{"formula": "cubic TaGe", "sg": "#198", "xc": "GGA-PBEsol", "theoretical bandgap [eV]": 0.00}
{"formula": "Mo3ReS7Te", "sg": "Pm", "case": "neutral S vacancy (site 1 of 7), 24-atom cell", "xc": "rVV10", "mean density of states in a window of roughly ±0.4 eV centred on EF [states/eV per atom]": 0.172, "total spin moment ms of the cell [Bohr magnetons]": 0.000, "max. atomic spin moment ms [Bohr magnetons]": 0.000}
{"formula": "Sn2Pt2SSe7", "sg": "Cm", "xc": "rVV10", "heat of formation [eV/atom]": -0.37}
{"formula": "orthorhombic Ni₂AgZnF₈", "sg": "#65", "case": "neutral Ag on the Ni site (Ag(Ni)), 24-atom simulation cell", "xc": "r²SCAN", "remark": "not the ground state", "total spin moment ms of the cell [Bohr magnetons]": 5.028, "max. atomic spin moment ms [Bohr magnetons]": 1.724}